Within HSE06-D3(BJ)//r²SCAN+rVV10, the reaction iPrOH → OiPr* + H* (by O-H scission, opening one of the surface's Si-N bonds; iPrOH = isopropanol) on a-Si3N4 slab terminated by NH2 (4.3 nm⁻²) and NH (4.3 nm⁻²) (surface cell area 1.16 nm²) (remark: r2SCAN+rVV10 missed its lab check on barriers; its edge-sharing tetrahedra may be unusually reactive; one patch of a glass that a learned potential made; the slab has a lower form) is found to have an activation energy from the adsorbed state of 1.40 eV and a transition-state level, with the zero of energy at the separated reactants of 0.48 eV.

Within HSE06-D3(BJ)//r²SCAN+rVV10, the reaction H* + H* → H2(g) (recombinative desorption) at two neighbouring rebonded atoms at a step's foot (Ge-H and Ge-H) on H-covered Si(001)-2×1 with rebonded SB steps (4.73 nm² cell) (remark: r2SCAN+rVV10 missed its lab check on barriers) is found to have a forward activation energy of 1.68 eV, a reverse activation energy from the adsorbed products of 0.02 eV and an overall reaction barrier, maximum energy rise from any state to a subsequent state, including product desorption of 1.74 eV.